Simulation summary

Sr2TiSnO6 (P4/mmm) | rigid-ion Morse (force field) | volume: 12.8 Å³ per atom
CoPt₅GeSi₅ (Pm, monoclinic) | MACE-MPA-0 (machine-learned potential) | bulk modulus: 191 GPa
SrAg2As2 (P4/nmm) | SCAN (remark: doubtful: it includes the strain energy of another functional's geometry) | energy of formation: -0.51 eV per atom
AlSi₂TaO₈ (I4̄m2, tetragonal) | PBE | volume: 10.0 Å³ per atom